First-principles data

compound	space group	system	method	remark	result
reaction HBr + GaCl2(PH2)(H2O) → PH3 + GaBrCl2(H2O) in aqueous solution	-	un-ionized molecules at 1 M in pure water, without explicit solvation	DLPNO-CCSD(T)/CBS//B3LYP-D4 plus ωB97M-V/SMD solvation	checked against only a few measurements	G(products) − G(reactants) at 25 °C -72.8 kJ/mol
bond-breaking step MoCl2* → MoCl* + Cl* on carbon-precovered molybdenum (110), 5.3 C nm⁻²	-	periodic surface cell of 1.12 square nanometres	RPBE//rev-vdW-DF2	this method puts whole depositions too far uphill; the surface itself rearranges; the layer rearranges into a higher form than its reference, and a lower one may exist; the layer has a lower arrangement that the search missed	ΔEr (each adsorbed species calculated separately) -1.05 eV
the gas-phase dissociation RhI(CO)3 → Rh(CO)3 + I	-	-	PBE0-D3(BJ)//ωB97X-D3(BJ)	not checked against measurements	0 K bond dissociation energy 2.73 eV
glassy InGaZnO4	-	O atom (of a hydroxyl; neighbours Ga at 2.02 Å (which has 5 O), Zn at 2.02 Å (5 O), Ga at 2.08 Å (5 O); H at 0.970 Å; 0.97 Å from the defect) at interstitial H (charge +1; as a hydroxyl; nearest metals Ga at 2.4 Å, Ga at 2.7 Å, Zn at 2.7 Å, Ga at 2.8 Å and Ga at 3.2 Å), 1 eV smearing, energy calibration from the experimental ZnO peak position	r2SCAN with half a core hole	such values missed their lab check; a learned potential made the glass; includes a lasting rearrangement of the glass	leading-edge position of the O K-edge XAS at σ_abs = 0.25 Mb 534.78 eV; centre of gravity of the oxygen K-edge X-ray absorption spectrum over 528–548 eV 540.65 eV; photon energy of the 1st of 3 absorption maxima at the oxygen K edge 536.6 eV; E_peak (O K-edge XAS, 2nd of 3 peaks) 538.8 eV; O K-edge absorption peak energy (3rd of 3 peaks) 542.9 eV
adsorbate-free Ir(111)	-	reaction NMe2* + H* → HNMe2 (ligand's removal by adsorbed hydrogen; following HNMe2 → NMe2* + H*), 1.02 nm² simulation cell	rev-vdW-DF2//r2SCAN+rVV10	not checked against measurements	energy of reaction to the separated products 0.94 eV; reaction energy to the adsorbed products, before desorption -0.52 eV; energy cost of desorbing the gaseous product from the surface 1.46 eV
formation of the CO⁺/Co(NO)(PF3)⁻ ion pair in electron collisions with free Co(CO)(NO)(PF3) molecules	-	-	PBE0-D3(BJ)//ωB97X-D3(BJ)	not checked against measurements	thermodynamic energy threshold E_thr at 0 K 13.96 eV
the gas-phase dissociation Ni(CO)2(py) → Ni(CO)(py) + CO	-	py: pyridine	ωB97M-V//ωB97X-D3(BJ)	not checked against measurements	0 K bond dissociation energy 1.05 eV
wurtzite Al0.75Sc0.25N with Ga on 8.33% of the cation sites	-	(0001) film at -2% biaxial strain, one quasi-random Al32Sc12Ga4N48 cell, uniform polarization reversal through the layered hexagonal structure	PBEsol	not checked against measurements	activation barrier for ferroelectric switching 420.0 meV per formula unit; energy of the switched state referenced to the as-built state, dopants staying on the same sites 4.6 meV per formula unit
dried amorphous SiO2, with strained, exposed Si and 1.4 free OH per nm²	-	C atom (bonded to H, O and C) of intact adsorbed MeCHO, coverage 0.69 per nm²	r2SCAN ΔSCF on r2SCAN+rVV10 geometries	not checked against measurements; one small patch, and a learned potential made the glass; the surface is metastable, as it has a lower form; at best metastable, as a reacted form is lower	initial-state part of the C 1s shift (relative to C bonded to H, O and C in gaseous MeCHO) 2.86 eV
CaMgSi2O6 with an amorphous structure	-	reaction Mg-O + H2O → Mg-OH + H-O of one molecule with one Mg-O bond, at one 2.02 Å bond picked for a low transition state and for a low product, with the attacked Mg bonded to 5 O, and the leaving O to 1 Si, 1 Mg and 1 Ca at angles of 88° and 118° to the bond	PBE0-D3(BJ) on r2SCAN+rVV10 geometries	a learned potential made the glass; the attacked bond doesn't fully break	theoretical Γ-point band gap of the cell at the transition state 6.60 eV; theoretical Γ-point band gap of the product supercell 6.60 eV
the reaction Al(CH3CH(CH2)CH3)(Cp)* → Al(Cp)* + CH3CH(CH2)CH3* on Al/Ni-terminated NiAl(110)	-	-	rev-vdW-DF2	this method puts whole depositions too far uphill	ΔEr (each adsorbed species calculated separately) -0.07 eV
a-Al2O3 (7.2 OH/nm²)	-	MoO2Cl2 adsorbed on a full inhibitor layer of 2,2,6,6-tetramethyl-3,5-heptanedione (enol) (bound by Hthd + OH* → C11H19O2* + H2O; 1.8 per nm²), less one molecule per cell,, 1.11 nm² periodic slab model	optB88-vdW//r2SCAN+rVV10	not checked against measurements; one patch of a glass that a learned potential made; the slab has a lower form	non-dissociative adsorption energy (negative if bound) -1.71 eV
zinc-blende BP	F-43m	interstitial As, charge -1	r2SCAN	-	shortest As–B interatomic distance 1.94 angstrom; bond-stretching force constant k between As and its nearest B neighbor 14.7 eV/Å²; 2nd shortest As-B interatomic distance around As 1.99 angstrom; radial As–B force constant kr (2nd closest neighbouring B atom) 12.1 eV/Å²; shortest As–P interatomic distance 2.07 angstrom; bond-stretching force constant k between As and its nearest P neighbor 22.6 eV/Å²
isolated neutral O–V atom pair	-	lowest potential curve found, separated-atom asymptote set to zero	scalar-relativistic PBE0	not checked against measurements	V(r = 0.9 Å) 33.43 eV; V(r = 1 Å) 16.80 eV; V(r = 1.1 Å) 6.701 eV; V(r = 1.2 Å) 0.426 eV; V(r = 1.3 Å) -3.310 eV; V(r = 1.4 Å) -5.305 eV
amorphous In-Zn oxide (In:Zn = 1:2)	-	O atom (bonded to 4 Zn; 3.07 Å from the defect) at interstitial H (charge -1; as a hydroxyl; nearest metals In at 2.6 Å, Zn at 2.7 Å, In at 2.8 Å, Zn at 2.8 Å and Zn at 2.9 Å)	r2SCAN	such values missed their lab check; a learned potential made the glass; metals trap two of the electrons, and in HSE06 such forms are almost never as stable as charge +1; includes a lasting rearrangement of the glass	¹⁷O quadrupolar coupling constant C_Q 2.33 MHz; electric-field-gradient (EFG) asymmetry η 0.08
monoclinic Hf0.5Zr0.5O2, space group P21/c, doped with barium (3.12% of cation sites) and containing 1.56% compensating oxygen vacancies	-	0 GPa, Zr16Hf15BaO63 quasirandom supercell, single configuration	HSE06	not checked against measurements	⟨ε∞⟩ 4.37
heavily selenium-doped ZnO (P63mc, 6.25% of the oxygen replaced, 2.6×10²¹ dopant atoms/cm³)	-	without spin-orbit coupling, periodic arrangement of neutral dopant atoms, undoped bulk r2SCAN cell dimensions	TASK on r2SCAN geometries	not checked against measurements; the valence band edge is ill-defined	theoretical mean energy of the Se p level in the gap (above the valence band edge) 0.24 eV; theoretical bottom of the Se p level in the gap (above the valence band edge) -0.13 eV; theoretical top of the Se p level in the gap (above the valence band edge) 0.64 eV; occupation of the in-gap Se p state 100 %; share on Se of the Se p level in the gap 29 %
tetragonal lead titanate	-	P_Pb center	r2SCAN	-	Bader charge on P for defect charge state q = +3 3.84 e; Bader charge on P for defect charge state q = +1 2.30 e
tungsten	Im-3m	Ti diffusion by exchange with a vacancy, on the W sublattice, in a pair with one W vacancy	PBEsol on r2SCAN geometries	the same calculation in r2SCAN missed its lab check on differences between solutes	diffusion activation energy at the equilibrium vacancy concentration 5.33 eV; Ea for diffusion at constant cv 1.92 eV
the gas-phase reaction SnH2Et2 → SnHEt2 + H	-	-	PBE0-D3(BJ)	-	bond dissociation energy at 298 K (as an enthalpy) 305.5 kJ/mol; molar reaction entropy Δ_rS_m at 298 K and 1 bar 122 J/(mol K)
reaction CH3C(O)OOH + GeH(GeH3)2(SiH3) → CH3COOH + GeH(GeH3)2(OSiH3) in aqueous solution	-	un-ionized molecules at 1 M in pure water, without explicit solvation	LC-ωPBE-D3(BJ)/SMD//B3LYP-D4	checked against only a few measurements	G(products) − G(reactants) at 25 °C -412.1 kJ/mol
unsupported 8-cation-layer (011) slab cleaved from ferroelectric o-Hf0.5Zr0.5O2 (Pca21)	-	polar axis along c, alternating Hf and Zr planes, 1 OH⁻ adsorbed on the positive surface and 1 H⁺ on the negative surface per 37 Å² cell	r2SCAN+rVV10	not checked against measurements	surface stress fxx (x along the 5.25 Å cell edge, tensile > 0) -0.12 N/m; tension-positive surface stress at right angles to the cell's 5.25 Å side 3.66 N/m; shear surface stress along the 5.25 Å cell edge (absolute value) 0.04 N/m
gaseous PH2(NHMe)⁺	-	doublet, cation of: (methylamino)phosphine	ωB97X-D3(BJ)	-	distance between the central P atom and a coordinating H atom 1.407 angstrom; interatomic distance d(P-N) 1.643 angstrom; angle between two P–H bonds 107 °; H–P–N angle 105 °
unimolecular gas-phase decomposition of SbCl2(NCO) to SbCl2 + NCO	-	-	CCSD(T)//ωB97X-D3(BJ)	not checked against measurements	0 K bond dissociation energy 3.41 eV
model 2 of the SiO2/Si(110) interface	-	Si atom (bonded to 4 O at 1.61 to 1.63 Å; 4.4 Å into the amorphous SiO2 from the interface) in a stack	r2SCAN ΔSCF on HSE06 geometries	atoms' shifts narrowly missed their lab check; one small model of the interface; the frozen core made Si's shifts 12% too large in test molecules; includes this model's interface dipole	ΔBE(Si 2p) vs. the mean in the Si interior 4.29 eV
gaseous Ti(MeCp)I3	-	name: triiodo(methylcyclopentadienyl)titanium	binary-encounter-Bethe (BEB) theory on Hartree-Fock orbitals with an ωB97M-V threshold	not checked against measurements; Hartree-Fock's electronic state may differ from DFT's	peak electron-impact total ionization cross section (TICS) 31.2 Å²; electron energy at which the ionization cross section peaks 63 eV
organosilicate glass (SiCOH) with two methyl groups to three Si (modelled as Si27C18O45H54)	-	over 5 cells of 144 atoms	r2SCAN+rVV10	the glass is a bond-switching model	density 1.61 g/cm³
monoclinic arsenic triselenide	-	P_i center, chemical potentials referenced to the elemental phases	rev-vdW-DF2 with HSE06 band edges	a lower state may be missing; not checked against measurements	defect formation energy E^f for a mid-gap Fermi level 1.33 eV; equilibrium charge state for a mid-gap Fermi level -1 e
rutile SnO2	P42/mnm	Au on Sn's site, charge +1	HSE06	-	distance between Au and its 6 nearest O neighbours 2.00 angstrom; radial force constant kr between Au and each of its 6 nearest O neighbours 13.2 eV/Å²
reaction Ti(N(CH3)2)3(Cp)* + H* → Ti(N(CH3)2)2(Cp)* + HN(CH3)2* on Si-terminated C49-TiSi2(021) (axes a < c < b)	-	-	RPBE//rev-vdW-DF2	this method puts whole depositions too far uphill	ΔEr (each adsorbed species calculated separately) -0.47 eV
an isolated pair of neutral Li and Tc atoms	-	lowest electronic state found, relative to the separate atoms	scalar-relativistic ωB97M-V	not checked against measurements	V(r = 0.35 Å) 798.0 eV; V(r = 0.4 Å) 565.0 eV; V(r = 0.45 Å) 406.9 eV; V(r = 0.5 Å) 298.7 eV; V(r = 0.6 Å) 170.0 eV; V(r = 0.7 Å) 102.3 eV
N on O's site in a stack of amorphous ZrO2 between Pt(111) electrodes	-	1.0 Å from the electrode's outer plane at interface 1, at a site bonded to 1 Pt + 3 Zr, 9.9×10¹³ per cm²	HSE06	one site in one model; the defect moves or rebonds away from this site; includes a wider rearrangement of the stack; its own relaxation would lower it; run without spin; not checked against measurements	formation energy with the electron reservoir at the electrode Fermi level and N2 and O2 molecules as the atomic reservoirs 2.16 eV